Calculated properties

Ti2Se2STe (P3m1, No. 156) | rev-vdW-DF2 | electronic density of states near the Fermi level (within about 0.4 eV): 0.632 states/eV per atom
germanium (Ge) (Ia-3, No. 206), neutral Ar at an interstitial site, 32 atoms per supercell, pure elements as reference | LDA (remark: doubtful: it includes the strain energy of another functional's geometry) | E_form: 2.97 eV
ordered Ga0.5Al1.5O3 (R3, No. 146), neutral Ga on the Al site (site 2 of 3), 40 atoms per supercell, pure elements as reference | PBE+D4 (remark: doubtful: it includes the strain energy of another functional's geometry) | E_form: 3.00 eV
Cs2Au2Br3Cl3 (Fmm2, No. 42) | HSE06@PBE | calculated Eg (direct): 1.495 eV
CsRbO2 (Imm2) | r²SCAN | CBM effective mass: 0.62 mₑ
Nb3MoCo8 (P-4m2) | r²SCAN (remark: doubtful: it includes the strain energy of another functional's geometry) | enthalpy of mixing ΔH_mix from the Fd-3m end members NbCo2 and MoCo2: -79.58 meV/atom
zinc metastannate (ZnSnO3) (C2/m, No. 12), (001) surface, 6.0 Å thick | PBE | ionization potential: 7.53 eV
HfSn2S5Se (P3m1), Te substituting for Se, 1 in 4 | PBE+D3(BJ) | calculated electronic gap between occupied and empty levels: 0.099 eV